First-principles data

Compound & Space group & System & Theory & Result \\
\hline
TiWPtAl$_{3}$ & Amm2 & -3% [010] uniaxial strain & PET-MAD-S 1.6 (machine-learned potential) & E$_{strain}$ 4.686 meV/atom; uniaxial stress (tension positive) -3.310 GPa \\
alpha-germanium(II) telluride & - & biaxial ε$_{∥}$ = -0.8%, (10$\bar{1}$0) plane & DFT (LDA) & E$_{strain}$ 1.087 meV/atom; avg. in-plane stress (+ = tension) -0.790 GPa \\
Mg2Zn3STe4 & R3m & +1% biaxial strain in the (11-20) plane & MACE-MPA-0+D3(BJ) (machine-learned potential) & E$_{strain}$ 1.475 meV/atom; avg. in-plane stress (+ = tension) 0.836 GPa \\
boron nitride & F$\bar{4}$3m & +0.75% [110]/[001] shear strain & DFT (r2SCAN) & E$_{strain}$ 0.481 meV/atom; shear stress τ 3.495 GPa \\
InGa$_{2}$AlP$_{4}$ & P$\bar{4}$m2 & biaxial ε$_{∥}$ = -0.5%, (001) plane & TM & E$_{strain}$ 0.448 meV/atom; avg. in-plane stress (+ = tension) -0.629 GPa \\
GeSi5N8 & F-43m & -0.8% uniaxial strain along [111] & DFT (r2SCAN) & E$_{strain}$ 1.270 meV/atom; uniaxial stress (tension positive) -6.006 GPa \\
BaAuSn & P63/mmc & -0.75% biaxial strain in the (11-20) plane & PET-MAD-S 1.6 (machine-learned potential) & E$_{strain}$ 0.706 meV/atom; avg. in-plane stress (+ = tension) -0.513 GPa \\
γ-gallium monoselenide & - & +1% [1$\bar{1}$00] uniaxial strain & r2SCAN+D3(BJ) & E$_{strain}$ 0.717 meV/atom; uniaxial stress (tension positive) 0.934 GPa \\